Calculated properties

Crystal  Symmetry  measured  Theory  Remark  Result
Ga<sub>2</sub>CdSe<sub>4</sub>  P-42m  Ga2CdSe4 (I-4): smallest direct gap 2.41 eV (direct, optical absorption)  evGW0@r2SCAN  -  calculated smallest valence-to-conduction band gap at the same k-point 2.302 eV
Ag<sub>3</sub>CuRb<sub>2</sub>Fr<sub>2</sub>Te<sub>4</sub>  Cm  -  r2SCAN+rVV10  -  hole effective mass (harmonic mean over directions) 0.181 mₑ; ΔH<sub>mix</sub> relative to FrRbAg<sub>2</sub>Te<sub>2</sub> (P-3m1) and FrRbCu<sub>2</sub>Te<sub>2</sub> (P-3m1) 10.42 meV per atom
GaSc<sub>2</sub>Y<sub>3</sub>N<sub>6</sub>  Cmmm  -  SG4  doubtful: the gap is so narrow that the bands may be inverted  effective mass of electrons 0.20 mₑ
Rb<sub>3</sub>TeH  Pm-3m  -  GGA-PBEsol  -  V/N 34.0 Å3/atom